Calculated properties

With MACE-MPA-0 (machine-learned potential), we obtain for wurtzite germanium carbide (P63mc) a V/N of 12.4 Å3/atom.